Calculated properties

[hybrid DFT (HSE06)] 4H-SiC, platinum in an interstitial position (Pt_i), 4H polytype, charge -1, spin 1/2, about C1 symmetry, nucleus: Si with 4 C at 1.84 to 1.89 Å, 2.98 Å from the atom with the most spin (remark: rough, as it's sensitive to the k-mesh; the isotropic part lacks core polarization): smallest-magnitude principal value of the ²⁹Si hyperfine tensor = -19.5 MHz, ²⁹Si principal hyperfine coupling constant (intermediate in magnitude) = -19.6 MHz, largest-magnitude principal value of the ²⁹Si hyperfine tensor = -24.3 MHz